Simulation summary

Compound, Case, Functional, Remark, Result
A-lanthanum sesquioxide, "Br_i diffusion, path: the lowest for long-range travel within one plane, charge +1", r2SCAN meta-GGA, not checked against measurements, "migration energy ΔE_m 2.46 eV; activation volume for migration (positive when the barrier increases with pressure) -5.4 Å^3; strain derivative of the migration barrier for biaxial strain in the (001) plane (tensile positive) 57 meV/%; (∂E_m/∂ε)_min over orientations, uniaxial stress along [100], tension positive -74 meV/%; highest change in migration barrier per unit tensile strain over all orientations, uniaxial stress along [100] 95 meV/%"
the reaction Rh(CH2CHCH2)(CO)2* → Rh(CH2CCH2)(CO)2* + H* on Si-terminated MnP-type RhSi(011) (axes b < a < c) precovered with 20.2 Rh per nm², 1.58 nm² cell, harmonic transition-state theory on RPBE//rev-vdW-DF2, "the surface itself rearranges; may be too fast, as any rise to the separated fragments isn't counted", log10 of the reactive uptake coefficient per gas-surface collision at T = 300 °C 0.0
pristine InAs(110) surface, "reaction SiH3(NiPr2) → SiH3* + NiPr2* (dissociative adsorption), slab model with a 1.57 nm² lateral cell", r2SCAN+rVV10, this method missed its lab check on barriers; a lower path may exist, "activation energy from the adsorbed state 1.42 eV; apparent barrier referenced to separated reactants 0.61 eV; reverse barrier height E_b,rev 0.67 eV; ΔE‡_overall, largest rise from any state to a subsequent one 1.42 eV"
"amorphous multicomponent oxide with In, Ga and Zn cations in a mole ratio of 1:3:2", "Ga atom (bonded to 4 O; 2.64 Å from the defect) at an O vacancy (charge +2; the missing O was bonded to 2 Ga and 1 Zn; nearest metals Ga at 1.9 Å, Zn at 2.1 Å, Ga at 2.6 Å, Ga at 3.2 Å and Zn at 3.3 Å)", r2SCAN meta-GGA, such values missed their lab check; a learned potential made the glass, gallium-71 quadrupolar coupling C_Q -14.8 MHz; η_Q 0.63